| Formula | Space group | Method | Remark | Calculated E_gap [eV] |
|---|---|---|---|---|
| ErScS3 | Pnma | HSE06 hybrid DFT | 4f levels left out | 2.70 |
| Sc2Al2C3 | R-3m | HSE06 hybrid DFT | - | 0.56 |